Simulation summary

* tetragonal PdGaAl (No. 107), (100)-oriented surface, 5.0 Å thick: DFT-PBEsol surface energy per unit area 1.35 J m-2
* Mn2CrGeN (I4/mcm), (100) surface, 7.8 Å film: hybrid DFT (HSE06) (remark: doubtful: it includes the strain energy of another functional's geometry) surface energy per unit area 0.73 J m-2
* Co2Al3 (R-3m), (10-11) surface, 4.7 Å film: MACE-MPA-0 (machine-learned potential) surface energy per unit area 1.65 J m-2
* rhombohedral Cu4Al3 (No. 160), (11-20)-oriented surface, 4.1 Å thick: OFR2 (remark: doubtful: it includes the strain energy of another functional's geometry) surface energy per unit area 1.38 J m-2
* Al2BAs3 (I-4m2), (100) surface, 5.6 Å film: MACE-MPA-0 (machine-learned potential) surface energy per unit area 0.55 J m-2
* orthorhombic AgBiSF2 (No. 63), (110)-oriented surface, 11.0 Å thick: SG4 (remark: doubtful: it includes the strain energy of another functional's geometry) surface energy per unit area 0.24 J m-2
* monoclinic In2Al2PSb3 (No. 8), (010)-oriented surface, 10.9 Å thick: HSEsol (remark: doubtful: it includes the strain energy of another functional's geometry) surface energy per unit area 0.60 J m-2
* tetragonal SrHfPt (No. 129), (100)-oriented surface, 7.0 Å thick: DFT-PBEsol surface energy per unit area 1.24 J m-2
* tetragonal Zr5RuFe4 (No. 123), (110)-oriented surface, 4.5 Å thick: DFT-PBEsol surface energy per unit area 2.00 J m-2
* SrAuAg (P-6m2), (11-20) surface, 9.4 Å film: hybrid DFT (HSE06) (remark: doubtful: it includes the strain energy of another functional's geometry) surface energy per unit area 0.69 J m-2
* hexagonal Pd2AsTe (No. 187), (11-20)-oriented surface, 7.9 Å thick: DFT (r2SCAN) surface energy per unit area 0.54 J m-2
* monoclinic Sn4SeTe3 (No. 13), (110)-oriented surface, 11.1 Å thick: optB88-vdW (remark: doubtful: it includes the strain energy of another functional's geometry) surface energy per unit area 0.40 J m-2
* Pd2NiAu (P4/mmm), (110) surface, 5.9 Å film: DFT (r2SCAN) surface energy per unit area 1.57 J m-2
* alpha-magnesium sesquicarbide, (100)-oriented surface, 7.9 Å thick: DFT-PBEsol surface energy per unit area 1.49 J m-2
* NbRh3 (Pm-3m), (111) surface, 4.4 Å film: SevenNet-l3i5 (machine-learned potential) surface energy per unit area 1.55 J m-2
* cubic YScIrNi (No. 216), (110)-oriented surface, 9.2 Å thick: MACE-MPA-0 (machine-learned potential) surface energy per unit area 1.08 J m-2
* orthorhombic In3Te (No. 62), (110)-oriented surface, 8.8 Å thick: PET-OMat-S (machine-learned potential) surface energy per unit area 0.22 J m-2
* tetragonal Rh2Pt (No. 139), (100)-oriented surface, 4.1 Å thick: MACE-MPA-0 (machine-learned potential) surface energy per unit area 2.13 J m-2
* tetragonal YbPb (No. 123), (101)-oriented surface, 13.8 Å thick: MS-PBEl (remark: doubtful: it includes the strain energy of another functional's geometry) surface energy per unit area 0.59 J m-2
* tetragonal MnCoGa (No. 107), (110)-oriented surface, 10.4 Å thick: HSEsol (remark: doubtful: it includes the strain energy of another functional's geometry) surface energy per unit area 1.63 J m-2
* monoclinic Cu2HgSiSeTe3 (No. 8), (010)-oriented surface, 8.5 Å thick: PET-OMat-S (machine-learned potential) (remark: doubtful: the cells may differ in a second way, such as a distortion that only some of them made, so their differences needn't come from the stated change) surface energy per unit area 0.34 J m-2
* tetragonal Hf2CuGa2 (No. 127), (100)-oriented surface, 6.3 Å thick: PET-OMAD-S (machine-learned potential) surface energy per unit area 2.01 J m-2
* monoclinic TiMo3 (No. 11), (010)-oriented surface, 8.8 Å thick: EAM (force field) surface energy per unit area 1.95 J m-2
* monoclinic HfTaNiSi2 (No. 12), (010)-oriented surface, 5.7 Å thick: hybrid DFT (HSE06) (remark: doubtful: it includes the strain energy of another functional's geometry) surface energy per unit area 2.64 J m-2
* MnB (Cmcm), (001) surface, 4.4 Å film: PET-OMat-S (machine-learned potential) surface energy per unit area 3.16 J m-2
* Pd5Se (C2/m), (100) surface, 3.8 Å film: DFT-PBEsol surface energy per unit area 1.72 J m-2
* monoclinic Li2CaI4 (No. 12), (110)-oriented surface, 8.6 Å thick: DFT (LDA) (remark: doubtful: it includes the strain energy of another functional's geometry) surface energy per unit area 0.24 J m-2
* Ba2HgO2Br2 (C2/m), (010) surface, 4.2 Å film: hybrid DFT (HSE06) surface energy per unit area 0.32 J m-2
* TaFePt2 (I4/mmm), (100) surface, 5.7 Å film: DFT-PBEsol surface energy per unit area 2.91 J m-2
* Ag2InGaTe4 (I-42m), (100) surface, 15.7 Å film: r2SCAN+D3(BJ)-ATM (remark: doubtful: it includes the strain energy of another functional's geometry) surface energy per unit area 0.59 J m-2
* monoclinic InGaS2Se (No. 8), (010)-oriented surface, 5.7 Å thick: DFT (r2SCAN) surface energy per unit area 0.44 J m-2
* orthorhombic calcium zirconate, (001)-oriented surface, 11.1 Å thick: DFT-PBEsol surface energy per unit area 1.22 J m-2